First-principles data

Task: estimate the r²SCAN result for the (110) surface of VPdAu (I4mm) (13.6 Å film).
Answer: γ_surf 1.34 J m⁻²

Task: estimate the HISS result for rhombohedral Al7 In6 (R3̄m).
Answer: theoretical bandgap energy 0.00 eV